Al8As7Sb (space group Cm) was studied in DFT (r2SCAN), where its calculated widest gap near the Fermi level equals 1.405 eV and its calculated gap between filled and empty levels equals 1.405 eV.
A neutral Se-on-W antisite (next to 2 S and 4 Se) in W3MoS3Se5 (space group Pm) (24-atom cell) was studied in HSE06+D3(BJ), where its calculated widest gap near the Fermi level equals 0.554 eV and its calculated gap between filled and empty levels equals 0.294 eV.